DFT results

Q: What does DFT (LDA) give for Pca2₁ ZrO$_2$ with Ga on 3.12% and V on 3.12% of the cation sites (stress-free, one quasi-random Zr30GaVO64 cell, uniform polarization reversal with the polar and spacer layers swapping roles) (remark: not checked against measurements)?
A: The transition-state energy for polarization switching, relative to the initial polar state is 18.7 meV per formula unit, the energy offset of the reversed-polarization state from the starting state, without dopant migration is -0.5 meV per formula unit and the ferroelectric polarization P$_s$ along c, half of the total reversal 2P_s is 50.3 μC/cm2.

Q: What does DFT (LDA) give for polar orthorhombic (Pca21) Hf0.5Zr0.5O2 with Er on 6.25% of the cation sites and compensating vacancies on 1.56% of the O sites ((111) film at -2% biaxial strain, one quasi-random Hf15Zr15Er2O63 cell, uniform polarization reversal with the polar and spacer layers swapping roles) (remark: not checked against measurements)?
A: The transition-state energy for polarization switching, relative to the initial polar state is 40.0 meV per formula unit, the energy offset of the reversed-polarization state from the starting state, without dopant migration is 19.9 meV per formula unit and the ferroelectric polarization P$_s$ along c, half of the total reversal 2P_s is 55.3 μC/cm2.

Task: estimate the HSE06 on r2SCAN+rVV10 geometries result for polar orthorhombic (Pca21) Hf0.5Zr0.5O2 with Y on 6.25% of the cation sites and P on 6.25% of the cation sites (stress-free, one quasi-random Hf14Zr14Y2P2O64 cell, lowest unconstrained path found for polarization reversal in 32 formula units) (remark: not checked against measurements; may be too low).
Answer: transition-state energy for polarization switching, relative to the initial polar state 110.9 meV per formula unit

Task: estimate the HSE06 on r2SCAN+rVV10 geometries result for wurtzite AlN with B on 12.5% of the cation sites and La on 12.5% of the cation sites (stress-free, one quasi-random Al36B6La6N48 cell, uniform polarization reversal through the layered hexagonal structure) (remark: not checked against measurements).
Answer: transition-state energy for polarization switching, relative to the initial polar state 282.5 meV per formula unit

Q: What does DFT (LDA) give for Sc-doped polar orthorhombic HfO$_2$ (Pca2₁) with Sc on 12.5% of cation sites and charge-compensating vacancies on 3.12% of O sites ((111) film at -2% biaxial strain, one quasi-random Hf28Sc4O62 cell, uniform polarization reversal through the tetragonal structure) (remark: not checked against measurements; includes an atom's hop to another site; the tetragonal structure is distorted)?
A: The transition-state energy for polarization switching, relative to the initial polar state is 47.4 meV per formula unit, the energy offset of the reversed-polarization state from the starting state, without dopant migration is 18.2 meV per formula unit and the ferroelectric polarization P$_s$ along c, half of the total reversal 2P_s is 54.0 μC/cm2.

Q: What does r2SCAN+rVV10 give for wurtzite GaN with Zn on 16.7% of the cation sites and Ge on 16.7% of the cation sites (stress-free, one quasi-random Ga32Zn8Ge8N48 cell, uniform polarization reversal through the layered hexagonal structure) (remark: not checked against measurements)?
A: The transition-state energy for polarization switching, relative to the initial polar state is 460.3 meV per formula unit, the energy offset of the reversed-polarization state from the starting state, without dopant migration is 0.4 meV per formula unit and the ferroelectric polarization P$_s$ along c, half of the total reversal 2P_s is 134.5 μC/cm2.

Q: What does DFT (r2SCAN) give for Mg-Ta co-doped wurtzite GaN with 8.33% Mg and 4.17% Ta on the cation sites (stress-free, one quasi-random Ga42Mg4Ta2N48 cell, uniform polarization reversal through the layered hexagonal structure) (remark: not checked against measurements)?
A: The transition-state energy for polarization switching, relative to the initial polar state is 398.5 meV per formula unit, the energy offset of the reversed-polarization state from the starting state, without dopant migration is 3.3 meV per formula unit and the ferroelectric polarization P$_s$ along c, half of the total reversal 2P_s is 130.2 μC/cm2.

Task: estimate the r2SCAN+rVV10 result for orthorhombic (oIII, Pca2_1) ZrO$_2$ with 3.12% of its oxygen sites left vacant without charge compensation ((001) film at -2% biaxial strain, Zr32O62 cell, lowest unconstrained path found for polarization reversal in 32 formula units) (remark: not checked against measurements; the path passes a structure below both polar states; a path that begins at a vacancy wasn't tried).
Answer: transition-state energy for polarization switching, relative to the initial polar state 29.5 meV per formula unit

Q: What does HSE06 on r2SCAN+rVV10 geometries give for Se-substituted polar orthorhombic Hf$_{0.5}$Zr$_{0.5}$O$_2$ (Pca2_1) with Se on 6.25% of the anion sites (stress-free, one quasi-random Hf16Zr16O60Se4 cell, uniform polarization reversal with oxygen crossing the cation planes, through Pbcm) (remark: not checked against measurements)?
A: The transition-state energy for polarization switching, relative to the initial polar state is 68.0 meV per formula unit.

Q: What does DFT (r2SCAN) give for polar orthorhombic (Pca21) Hf0.5Zr0.5O2 ((011) film at -3% biaxial strain, one quasi-random Hf16Zr16O64 cell, uniform polarization reversal with the polar and spacer layers swapping roles) (remark: not checked against measurements)?
A: The transition-state energy for polarization switching, relative to the initial polar state is 43.4 meV per formula unit and the ferroelectric polarization P$_s$ along c, half of the total reversal 2P_s is 57.3 μC/cm2.

Task: estimate the DFT-PBEsol result for Pca2₁ Hf$_{0.5}$Zr$_{0.5}$O$_2$ with Al on 6.25% and Ta on 6.25% of the cation sites ((001) film at 0% biaxial strain, one quasi-random Hf14Zr14Al2Ta2O64 cell, uniform polarization reversal with the polar and spacer layers swapping roles) (remark: not checked against measurements).
Answer: transition-state energy for polarization switching, relative to the initial polar state 39.8 meV per formula unit, energy offset of the reversed-polarization state from the starting state, without dopant migration 9.0 meV per formula unit and ferroelectric polarization P$_s$ along c, half of the total reversal 2P_s 49.0 μC/cm2

Q: What does r2SCAN+rVV10 give for Mg-Ti co-doped wurtzite AlN with 16.7% Mg and 16.7% Ti on the cation sites ((0001) film at +3% biaxial strain, one quasi-random Al32Mg8Ti8N48 cell, uniform polarization reversal through the layered hexagonal structure) (remark: not checked against measurements)?
A: The transition-state energy for polarization switching, relative to the initial polar state is 68.3 meV per formula unit, the energy offset of the reversed-polarization state from the starting state, without dopant migration is -2.0 meV per formula unit and the ferroelectric polarization P$_s$ along c, half of the total reversal 2P_s is 105.5 μC/cm2.

Task: estimate the r2SCAN+rVV10 result for Be-doped polar orthorhombic Hf$_{0.5}$Zr$_{0.5}$O$_2$ (Pca2₁) with Be on 3.12% of cation sites and charge-compensating vacancies on 1.56% of O sites ((111) film at -2% biaxial strain, one quasi-random Zr16Hf15BeO63 cell, uniform polarization reversal with oxygen crossing the cation planes, through Pbcm) (remark: not checked against measurements).
Answer: transition-state energy for polarization switching, relative to the initial polar state 124.4 meV per formula unit, energy offset of the reversed-polarization state from the starting state, without dopant migration 5.4 meV per formula unit, ferroelectric polarization P$_s$ along c, half of the total reversal 2P_s 63.0 μC/cm2 and out-of-plane spontaneous polarization 37.6 μC/cm2

Q: What does DFT-PBEsol give for La-doped polar orthorhombic HfO$_2$ (Pca2₁) with La on 6.25% of cation sites and charge-compensating vacancies on 1.56% of O sites ((001) film at -3% biaxial strain, one quasi-random Hf30La2O63 cell, uniform polarization reversal with oxygen crossing the cation planes, through Pbcm) (remark: not checked against measurements)?
A: The transition-state energy for polarization switching, relative to the initial polar state is 115.8 meV per formula unit, the energy offset of the reversed-polarization state from the starting state, without dopant migration is 5.3 meV per formula unit and the ferroelectric polarization P$_s$ along c, half of the total reversal 2P_s is 64.3 μC/cm2.

Q: What does DFT (LDA) give for Cd-doped wurtzite ZnO with Cd on 25% of cation sites ((0001) film at 0% biaxial strain, one quasi-random Zn36Cd12O48 cell, lowest unconstrained path found for polarization reversal in 48 formula units) (remark: not checked against measurements)?
A: The transition-state energy for polarization switching, relative to the initial polar state is 59.6 meV per formula unit.

Task: estimate the HSE06 on r2SCAN+rVV10 geometries result for Sc-doped polar orthorhombic HfO$_2$ (Pca2₁) with Sc on 6.25% of cation sites and charge-compensating vacancies on 1.56% of O sites ((111) film at +1% biaxial strain, one quasi-random Hf30Sc2O63 cell, uniform polarization reversal through the tetragonal structure) (remark: not checked against measurements; the tetragonal structure is distorted).
Answer: transition-state energy for polarization switching, relative to the initial polar state 61.2 meV per formula unit

Q: What does DFT (LDA) give for Nd-doped polar orthorhombic HfO$_2$ (Pca2₁) with Nd on 6.25% of cation sites and charge-compensating vacancies on 1.56% of O sites ((111) film at +2% biaxial strain, one quasi-random Hf30Nd2O63 cell, lowest unconstrained path found for polarization reversal in 32 formula units) (remark: not checked against measurements)?
A: The transition-state energy for polarization switching, relative to the initial polar state is 39.0 meV per formula unit.